Computed values

With HSE06, we obtain for orthorhombic Zr3NbN4 (Pmm2, #25) a density of states within about 0.2 eV of the Fermi energy of 0.313 states/eV per atom. With r²SCAN, we obtain for HfTaGaC (P-3m1) a cell parameter a of 3.194 Å, a lattice constant c of 13.71 Å, a density of 12.10 g cm⁻³ and a mean nearest-neighbour distance of 2.371 Å.